Computed values

Q: What does PBEsol+D3(BJ) give for GeNa4O5SSi in Cm (remark: doubtful: it includes the strain energy of another functional's geometry)?
A: The energy of formation is -1.91 eV per atom.

Task: estimate the DFT-PBEsol result for CdLiNaO4Si in Pmm2 (remark: doubtful: the cell and its end members may not have kept one structure).
Answer: energy of mixing from Li2CdSiO4 and Na2CdSiO4 in the Pmm2 structure 7.386 meV/atom

Q: What does DFT-PBE give for the (100) surface of Si2CGe in Pmn21 (5.0 Å film)?
A: The surface energy is 0.91 J/m².

Task: estimate the SevenNet-l3i5 (machine-learned potential) result for the (100) facet of AlAs2Ga2Sb in Pmn21 (8.2 Å film).
Answer: surface energy 0.52 J/m²

Q: What does PET-OMat-S (machine-learned potential) give for the point defect In_{i}[0] in InSb-I (32-atom cell, Sb-rich)?
A: The defect formation energy is 1.47 eV.

Q: What does DFT-PBE give for the (100) facet of ORbTl in P4/nmm (10.2 Å film)?
A: The ionization potential is 3.35 eV.

Task: estimate the DFT-PBEsol result for the (110) surface of orthorhombic tridymite (SiO2) in C2221 (4.4 Å film) (remark: doubtful: it includes the strain energy of another functional's geometry).
Answer: surface energy 0.64 J/m²
Experimentally, SiO2 (amorphous, fused silica) has a mean surface energy of 0.3 J/m² (approximate, solid-vapour).

Q: What does WC give for the (110) facet of NbRu2Ti in Fm-3m (8.7 Å film)?
A: The work function is 4.50 eV.